Simulation summary

gaseous ZrH, name: zirconium monohydride
functional: binary-encounter-Bethe (BEB) theory on G0W0 levels//ωB97X-D3(BJ)
remark: not checked against measurements; a ground state's spin is unsure
rate coefficient for ionization by electron impact (Maxwell–Boltzmann distribution, k_BT_e = 2 eV): 2.2e-15 m³/s
rate coefficient for ionization by electron impact (Maxwell–Boltzmann distribution, k_BT_e = 3 eV): 9.3e-15 m³/s
rate coefficient for ionization by electron impact (Maxwell–Boltzmann distribution, k_BT_e = 5 eV): 3.3e-14 m³/s
rate coefficient for ionization by electron impact (Maxwell–Boltzmann distribution, k_BT_e = 10 eV): 1e-13 m³/s

gaseous Co(CO)(NO)(N2), name: carbonyl(dinitrogen)(nitrosyl)cobalt
functional: binary-encounter-Bethe (BEB) theory on G0W0 levels//ωB97X-D3(BJ)
remark: not checked against measurements; spin-contaminated
rate coefficient for ionization by electron impact (Maxwell–Boltzmann distribution, k_BT_e = 2 eV): 5.1e-16 m³/s
rate coefficient for ionization by electron impact (Maxwell–Boltzmann distribution, k_BT_e = 3 eV): 3e-15 m³/s
rate coefficient for ionization by electron impact (Maxwell–Boltzmann distribution, k_BT_e = 5 eV): 1.6e-14 m³/s
rate coefficient for ionization by electron impact (Maxwell–Boltzmann distribution, k_BT_e = 10 eV): 8.1e-14 m³/s